{"formula": "monoclinic Ti5NaSe8", "sg": "C2/m, monoclinic", "xc": "r²SCAN", "mean Bader charge (Na) [e]": 0.90, "mean Bader charge (Ti) [e]": 1.58, "mean Bader charge (Se) [e]": -1.10}
{"formula": "tetragonal AlPt2Si", "sg": "P4mm, tetragonal", "xc": "r²SCAN", "mean Bader charge (Pt) [e]": -1.60, "mean Bader charge (Al) [e]": 2.16, "mean Bader charge (Si) [e]": 1.04}
{"formula": "tetragonal Ga2Zn2Ce", "sg": "I4/mmm, tetragonal", "xc": "r²SCAN", "mean Bader charge (Ce) [e]": 1.46, "mean Bader charge (Zn) [e]": -0.39, "mean Bader charge (Ga) [e]": -0.34}
{"formula": "orthorhombic Na2EuCO3F3", "sg": "Pbca, orthorhombic", "xc": "r²SCAN", "mean Bader charge (Na) [e]": 0.90, "mean Bader charge (Eu) [e]": 2.24, "mean Bader charge (C) [e]": 2.37, "mean Bader charge (O) [e]": -1.32, "mean Bader charge (F) [e]": -0.82}